Simulation summary

Within rev-vdW-DF2//r²SCAN+rVV10, the reaction SiH2Br2(g) → SiH2Br* + Br* (dissociative adsorption) at the two atoms of one dimer (bare Si and bare Si) on otherwise Cl-terminated Si(001)-(2×1) (2.36 nm² cell) (remark: r2SCAN+rVV10 missed its lab check on barriers) is found to have an E_act (adsorbed reactants → TS) of 0.11 eV, a TS energy relative to isolated reactants of -0.72 eV and an energy barrier in the reverse direction of 1.54 eV. Within HSE06-D3(BJ)//r²SCAN+rVV10, the reaction O-H* + Si(NCO)4 → O-Si(NCO)3* + HNCO on amorphous SiO2 surface with an OH density of 4.1 nm⁻² (1.45 nm² cell) (remark: r2SCAN+rVV10 missed its lab check on barriers; one patch of a glass that a learned potential made; the adsorbed and transition states count from slightly different forms of the surface; the slab has a lower form) is found to have a surface reaction barrier starting from the adsorbed state of 1.44 eV. The reaction SiMe2(C2H4CF3)(NMe2) → SiMe2(C2H4CF3)* + NMe2* (SiMe2(C2H4CF3)(NMe2) = (dimethylamino)dimethyl(3,3,3-trifluoropropyl)silane) on amorphous Al2O3 surface with an OH density of 7.2 nm⁻² (1.11 nm² cell) was studied in ωB97M-V//r²SCAN+rVV10 (remark: r2SCAN+rVV10 missed its lab check on barriers; crowded by its periodic images; one patch of a glass that a learned potential made; other bonds change too; the slab has a lower form), where its surface reaction barrier starting from the adsorbed state equals 1.57 eV and its E_TS relative to the separated reactants equals -0.02 eV. The reaction N-Zr(NMe2)3* + NH3 → N-Zr(NH2)(NMe2)2* + HNMe2 (co-reactant's ligand exchange; following N-H* + Zr(NMe2)4 → N-Zr(NMe2)3* + HNMe2; the grafted Zr is bonded to one NH and one NH2 of the surface) on β-Si3N4(0001) substrate with reactive-site densities of 6.0 NH2/nm² and 6.0 NH/nm² (1.50 nm² cell) was studied in RPBE//r²SCAN+rVV10 (remark: r2SCAN+rVV10 missed its lab check on barriers; the saddle covers only part of the step), where its barrier height referenced to the adsorbed state equals 1.23 eV, its E_TS relative to separated reactants equals 0.90 eV and its backward barrier from the adsorbed products equals 0.92 eV.